With DFT-r2SCAN, we obtain for Pa2SnO6 (C2/c, no. 15) a volume of 15.0 Å³ per atom.

With DFT-r2SCAN, we obtain for NaAg3Ru2(SO4)6 (C2/m) a volume of 13.0 Å³ per atom.

With DFT-r2SCAN, we obtain for Zr2N (I41/amd, no. 141) a volume of 16.4 Å³ per atom.

With r2SCAN+rVV10, we obtain for Hf2O2SeS (P4mm, no. 99) a volume of 14.0 Å³ per atom.

Calculations on Sr3GeO4(O2) (Pbcn, no. 60) with DFT-r2SCAN yield a volume of 14.9 Å³ per atom.

With optB86b-vdW, we obtain for InNbF8 (P-1, no. 2) a volume of 16.6 Å³ per atom.

With DFT-r2SCAN, we obtain for Ra2SrTi2O7 (I4/mmm, no. 139) a volume of 14.5 Å³ per atom.

With DFT-r2SCAN, we obtain for Ti3P4 (R-3m, no. 166) a volume of 16.7 Å³ per atom.